DFT results

When Ta2Bi4O11 (space group P-1) is calculated with DFT-r2SCAN, the net spin moment is 0.0 μB per atom.

When CdAgLaAs2 (space group P3m1) is calculated with r2SCAN+rVV10, the enthalpy of formation is -0.8 eV/atom.

When FeCo6 (space group R-3) is calculated with Meep, on r2SCAN, the wire grid polarizer contrast ratio at 248 nm is 18.1 dB and the pass-axis transmittance of the wire grid at 248 nm is 47 %.

We ran DFT-HSE06 on CdAsP (space group Pna21) and found that its average volume per atom is 25 Å3/atom.

We ran Eliashberg theory (on r2SCAN's linear response, with PBEsol's spin-orbit correction) on TaTi3N (space group Pm) (spin-orbit: if heavy) and found that its superconducting critical temperature Tc from the isotropic Eliashberg equations is 0.4 K, its superconducting transition temperature from anisotropic Eliashberg theory in r2SCAN, including any correction for spin-orbit coupling is 0.5 K, its λ is 0.41, its r2SCAN logarithmically averaged phonon energy ħω_log, with the spin-orbit coupling correction if any is 19.8 meV, its electronic heat capacity coefficient calculated with r2SCAN, after any correction for spin-orbit interaction is 9.72 mJ/(mol K²) and its clean-limit London penetration depth is 73 nm.

We ran DFT-r2SCAN on ZrInSn (space group Cmcm) and found that its spin polarization of the current (negative for minority spin) is 0.00 %, its lowest plasma frequency ωp along any direction is 3.89 eV, its intraband plasma frequency maximised over crystal directions is 4.66 eV, its resistivity–mean free path product is 17.3 10⁻¹⁶ Ω m², its resistivity–mean free path product along the most favorable axis is 14.1 10⁻¹⁶ Ω m² and its (ρλ)_max (worst axis) is 19.8 10⁻¹⁶ Ω m².

We ran DFT-r2SCAN on HgPr2O2 (space group I4/mmm) and found that its enthalpy of formation is -2.5 eV/atom.

When BaNb8O14 (space group Pbam) is calculated with AMSET without the carriers' screening of phonons (r2SCAN's bands fitted to HSE06's, with spin-orbit coupling), the ratio of POP to total scattering rate for holes in the pristine crystal at T = 600 K is 88 %, the best-to-worst-axis S²σ ratio at 600 K from AMSET, at the hole concentration that maximises the best-axis S²σ is 2.9, the peak thermoelectric power factor (PF) for holes along the most favorable axis calculated with AMSET at 600 K is 5.2 μW/(cm K²), the AMSET electrical conductivity at 600 K for a hole concentration of 10¹⁹ cm⁻³ is 2 S/cm and the hole mobility at p = 10¹⁹ cm⁻³ and 600 K (AMSET) is 1 cm²/Vs.

We ran DFT-HSE06 on Cu2TeS (space group P-4m2) and found that its average volume per atom is 21 Å3/atom.

We ran DFT-r2SCAN on Rh5Mg6 (space group I4/mmm) and found that its average volume per atom is 15 Å3/atom.

When Na4SiO4 (space group P-1) is calculated with DFT-r2SCAN, the r2SCAN electronic dielectric constant is 2.38.

We ran phonons alone in r2SCAN, at 300 K on CrB-type NiB and found that its conduction-electron mean free path at 300 K calculated with r2SCAN plus any correction for spin-orbit interaction is 12.2 nm and its r2SCAN electron-phonon resistivity at 300 K, SOC-corrected where applicable is 9.63 μΩ·cm.

When fergusonite YNbO4 (space group C2/c) is calculated with DFT-r2SCAN, the theoretical density is 5.53 g/cc, the energy above the convex hull of competing phases is -113 meV atom⁻¹ and the E_coh per atom is 7.12 eV/atom. As measured, YNbO4 (C2/c) has a density of 5.52 g/cm³.

We ran HSE06 with spin-orbit coupling on Mg2AsN3 (space group Cmc21) and found that its HSE06 spin-splitting energy ΔE at the CBM is 0.000 meV, its energy gap Eg from the HSE06 hybrid functional with spin–orbit interaction is 3.95 eV, its spin splitting at the top of the valence band with the HSE06 hybrid functional is 0.000 meV, its linear spin-splitting coefficient at the conduction band minimum (HSE06) is 0.01 eV Å, its HSE06 lowest direct band gap minus fundamental band gap, both including spin–orbit coupling is 0.10 eV and its valley splitting at the valence band maximum (HSE06) is 0.000 meV.

We ran DFT-r2SCAN on KCuS (space group Pnma) and found that its enthalpy of formation is -0.9 eV/atom.

We ran r2SCAN+U, quasi-harmonic to first order on Sr2GdMoO6 (space group P21/c) and found that its r2SCAN+U mean linear CTE at 300 K is 7.1 10⁻⁶/K, its average linear CTE (300–1000 K, r2SCAN+U) is 8.1 10⁻⁶/K, its Grüneisen γ (r²SCAN+U, 300 K) is 1.23 and its isochoric thermal pressure coefficient γV at 300 K from r2SCAN with a Hubbard U correction is 2.98 MPa/K.